Within PBEsol on HSE06 geometries, Zr on Al's site next to a vacancy of Al in wurtzite AlN in P63mc (charge +1, spin 3/2, about Cs symmetry, nucleus: N with 3 Al at 1.89 to 1.94 Å and 1 Zr at 2.93 Å, 3.55 Å from the atom with the most spin) (remark: the ground state is unsure) is found to have a ¹⁴N isotropic hyperfine coupling constant of 6.83 MHz, a ¹⁴N dipolar HFCC A_dip (A∥ = A_iso + 2A_dip) of 9.91 MHz, a ¹⁴N nuclear quadrupole coupling constant of 4.06 MHz and a N↑ − N↓ in the atom's Voronoi cell of 0.670 electrons.
The complex formed by N substituting for O and B substituting for Si (NO–BSi) in zircon-type HfSiO4 (charge -1, spin 1/2, about Cs symmetry, nucleus: N with 1 B at 1.55 Å and 2 Hf at 2.18 to 2.24 Å, part of the defect and with the most spin) was studied in hybrid DFT (HSE06), where its ¹⁴N isotropic hyperfine coupling constant equals 24.2 MHz, its ¹⁴N dipolar HFCC A_dip (A∥ = A_iso + 2A_dip) equals 38.8 MHz, its ¹⁴N nuclear quadrupole coupling constant equals 5.89 MHz, its asymmetry parameter of the electric-field-gradient (EFG) tensor equals 0.32, its N↑ − N↓ in the atom's Voronoi cell equals 0.873 electrons and its net s-electron spin within the atom's projector augmented-wave sphere equals 0.019 electrons.
The complex formed by a vacancy on the Ga sublattice and Sn substituting for Ga (VGa–SnGa) in hexagonal GaN (charge 0, spin 1, about Cs symmetry, nucleus: N with 3 Ga at 1.87 to 1.88 Å, 3.51 Å from the atom with the most spin) was studied in PBEsol on HSE06 geometries, where its ¹⁴N isotropic hyperfine coupling constant equals 6.41 MHz, its ¹⁴N dipolar HFCC A_dip (A∥ = A_iso + 2A_dip) equals 3.93 MHz, its ¹⁴N nuclear quadrupole coupling constant equals -0.97 MHz and its N↑ − N↓ in the atom's Voronoi cell equals 0.176 electrons.
Co substituting for Si (CoSi) in sinoite (Si2N2O) (charge +1, spin 3, about C1 symmetry, nucleus: N with 2 Si at 1.75 to 1.76 Å and 1 Co at 1.90 Å, 1.9 Å from the atom with the most spin) was studied in PBEsol on HSE06 geometries (remark: not a gapped ground state in this method), where its ¹⁴N isotropic hyperfine coupling constant equals 7.67 MHz, its ¹⁴N dipolar HFCC A_dip (A∥ = A_iso + 2A_dip) equals 2.40 MHz, its ¹⁴N nuclear quadrupole coupling constant equals 0.81 MHz and its N↑ − N↓ in the atom's Voronoi cell equals 0.588 electrons.
Within r2SCAN on HSE06 geometries, N on B's site next to O on N's site in h-BN in P63/mmc (at the measured lattice, charge 0, spin 1/2, about Cs symmetry, nucleus: N with 2 N at 1.39 Å, part of the defect and with the most spin) (remark: in a test radical the isotropic part was over 25% off the all-electron value) is found to have a ¹⁴N isotropic hyperfine coupling constant of 62.6 MHz and a ¹⁴N dipolar HFCC A_dip (A∥ = A_iso + 2A_dip) of 41.5 MHz.
Within r2SCAN on HSE06 geometries, Pd substituting for Si (PdSi) in beta-Si3N4 (charge +1, spin 1/2, about Cs symmetry, nucleus: N with 3 Si at 1.71 to 1.73 Å, 4.39 Å from the atom with the most spin) (remark: in a test radical the isotropic part was over 25% off the all-electron value) is found to have a ¹⁴N isotropic hyperfine coupling constant of 4.90 MHz and a ¹⁴N dipolar HFCC A_dip (A∥ = A_iso + 2A_dip) of 1.82 MHz.
Within r2SCAN on HSE06 geometries, the complex formed by the H interstitial and N substituting for As (H_{i}–N_{As}) in zinc-blende GaAs in F-43m (charge 0, spin 1/2, about C3v symmetry, nucleus: N with 1 H at 1.04 Å and 3 Ga at 2.05 Å, part of the defect, 3.23 Å from the atom with the most spin) (remark: in a test radical the isotropic part was over 25% off the all-electron value) is found to have a ¹⁴N isotropic hyperfine coupling constant of 50.0 MHz and a ¹⁴N dipolar HFCC A_dip (A∥ = A_iso + 2A_dip) of 3.86 MHz.
Within hybrid DFT (HSE06), the complex formed by N substituting for O and N substituting for O (NO–NO) in theta-Al2O3 (charge -1, spin 1/2, on the O site with 3 Al at a mean 1.79 Å and the O site with 3 Al at a mean 1.79 Å, about C2h symmetry, nucleus: N with 3 Al at 1.78 to 1.85 Å, part of the defect and with the most spin, mean of 2 alike) (remark: this charge is never the stable one) is found to have a ¹⁴N isotropic hyperfine coupling constant of 40.4 MHz, a ¹⁴N dipolar HFCC A_dip (A∥ = A_iso + 2A_dip) of 23.5 MHz, a ¹⁴N nuclear quadrupole coupling constant of 2.49 MHz, an asymmetry parameter of the electric-field-gradient (EFG) tensor of 0.29, a N↑ − N↓ in the atom's Voronoi cell of 0.468 electrons and a net s-electron spin within the atom's projector augmented-wave sphere of 0.020 electrons.
Within r2SCAN on HSE06 geometries, the complex formed by N substituting for O and Hf substituting for Zr (NO–HfZr) in baddeleyite (ZrO2) (charge 0, spin 1/2, on the O site with 3 Zr at a mean 2.09 Å, about C1 symmetry, nucleus: N with 1 Hf at 2.11 Å and 2 Zr at 2.12 to 2.20 Å, part of the defect and with the most spin) (remark: this charge is never the stable one; in a test radical the isotropic part was over 25% off the all-electron value) is found to have a ¹⁴N isotropic hyperfine coupling constant of 39.8 MHz and a ¹⁴N dipolar HFCC A_dip (A∥ = A_iso + 2A_dip) of 35.9 MHz.
Within DD-PBE0 on HSE06 geometries, the complex formed by N substituting for O and Al substituting for Y (NO–AlY) in bixbyite Y2O3 (charge 0, spin 1/2, on the Y site with 6 O at a mean 2.28 Å, about C1 symmetry, nucleus: N with 1 Al at 1.95 Å and 3 Y at 2.46 to 2.56 Å, part of the defect and with the most spin) is found to have a ¹⁴N isotropic hyperfine coupling constant of 19.1 MHz, a ¹⁴N dipolar HFCC A_dip (A∥ = A_iso + 2A_dip) of 37.0 MHz, a ¹⁴N nuclear quadrupole coupling constant of 5.91 MHz and a N↑ − N↓ in the atom's Voronoi cell of 0.878 electrons.
Within hybrid DFT (HSE06), the complex formed by the Li interstitial and N substituting for O (Li_{i}–N_{O}) in monoclinic Ga2O3 (charge +1, spin 1/2, on the O site with 3 Ga at a mean 1.87 Å, about C1 symmetry, nucleus: N with 3 Ga at 1.89 to 1.95 Å, part of the defect and with the most spin) is found to have a ¹⁴N isotropic hyperfine coupling constant of 34.6 MHz, a ¹⁴N dipolar HFCC A_dip (A∥ = A_iso + 2A_dip) of 41.5 MHz, a ¹⁴N nuclear quadrupole coupling constant of 4.22 MHz, an asymmetry parameter of the electric-field-gradient (EFG) tensor of 0.12, a N↑ − N↓ in the atom's Voronoi cell of 0.889 electrons and a net s-electron spin within the atom's projector augmented-wave sphere of 0.024 electrons.
The complex formed by N substituting for O and N substituting for O (NO–NO) in monoclinic InGaZnO4 in P2/m (Ga and Zn ordered in rows, charge -1, spin 1/2, on the O site with 2 Ga and 2 Zn at a mean 2.03 Å and the O site with 2 Ga and 2 Zn at a mean 2.03 Å, about C1 symmetry, nucleus: N with 2 Ga at 1.86 to 1.87 Å and 2 Zn at 1.94 to 2.07 Å, part of the defect, 3.32 Å from the atom with the most spin) was studied in PBEsol on HSE06 geometries, where its ¹⁴N isotropic hyperfine coupling constant equals 1.35 MHz, its ¹⁴N dipolar HFCC A_dip (A∥ = A_iso + 2A_dip) equals 2.05 MHz, its ¹⁴N nuclear quadrupole coupling constant equals -1.17 MHz and its N↑ − N↓ in the atom's Voronoi cell equals 0.041 electrons.